At the r²SCAN+rVV10 level, C7H4CuN4O3 (P-1) shows an other spins edge below the valence band top of 0.05 eV and an other spins edge above the conduction band bottom of 2.29 eV.
According to r²SCAN, Hf2Ti3Sn (Fmmm) has a plasma frequency of 1.84 eV, a rms Fermi velocity of 2.05 ×10⁵ m/s, a resistivity times mean free path of 32.7 ×10⁻¹⁶ Ω m², a lowest plasma frequency of 1.57 eV, a highest plasma frequency of 2.08 eV and a resistivity times mean free path along best axis of 28.4 ×10⁻¹⁶ Ω m².
At the r²SCAN level, Ba2Zn3InGa4 (P-4m2) shows a field gradient Vzz (Ba) of 4.38 ×10²¹ V/m², a field gradient's asymmetry (Ba) of 0.42, a quadrupole coupling size (Ba) of 25.0 MHz, a highest NQR line (Ba) of 12.9 MHz, a field gradient Vzz (In) of -7.93 ×10²¹ V/m² and a field gradient's asymmetry (In) of 0.00.
According to r²SCAN, BaRhCu (P-6m2) (remark: metallic, and in good metals electrons carry most of the heat) has a bulk over shear modulus of 2.62, a longitudinal sound speed of 3.68 km/s, a transverse sound speed of 1.85 km/s, a mean sound speed of 2.08 km/s, a Debye temperature of 215 K and a minimum lattice thermal conductivity of 0.50 W/(m K).
At the r²SCAN+U shifted to the HSE06 gap level, MnTiSb2O8 (Cmmm) shows a calculated onset above band gap of 0.41 eV, an onset of direct absorption at 10 per μm of 3.78 eV, a direct absorption at 589 nm of 1.3 per μm and an efficiency of an ideal solar cell 0.5 μm thick by direct absorption of 16.9 %.
At the r²SCAN level, Ag3GeF9 (C2/c) shows an elastic constant (C44) of 19.8 GPa, an elastic constant (C55) of 19.4 GPa, an elastic constant (C66) of 9.6 GPa, an elastic constant (C15) of -15.0 GPa, an elastic constant (C25) of -0.3 GPa and an elastic constant (C35) of 9.7 GPa.
At the r²SCAN+rVV10 level, CsBrF (I4/mmm) shows a mean electron mass of 2.10 electron masses.
According to r²SCAN, La3AlGe (C2/m) has a states at the Fermi level of 0.50 per eV per atom.
At the r²SCAN level, Ti3RhIr2 (Cmmm) shows a nearest neighbours (Ti–Ir) of 2.69 Å and a nearest neighbours (Ti–Rh) of 2.69 Å.
According to r²SCAN, CuPtTaO6 (P42nm) has a hole mass (in the ab plane) of 2.6 m_e.
At the r²SCAN shifted to the HSE06 gap level, Na2Sc2TiS6 (C2/m) shows a refractive index at long wavelengths of 2.55, an electronic permittivity of 6.49, a refractive index at 589 nm of 2.97, a birefringence at long wavelengths of 0.336, a birefringence at 589 nm of 0.665 and an onset of direct absorption at 1 per μm of 2.29 eV.
At the r²SCAN+rVV10 level, Tl2NdSmSe4 (P2/m) (remark: 4f levels left out) shows an energy above hull of 1 meV/atom, a density of 7.06 g/cm³ and a formation energy with spin-orbit coupling of -1.557 eV/atom.